Computed values

| Formula | Space group | Method | Calculated band gap [eV] |
|---|---|---|---|
| BaGeBi2 | Cmcm, #63 | PBEsol | 0.00 |
| WSi | P213 | HSE12 | 0.00 |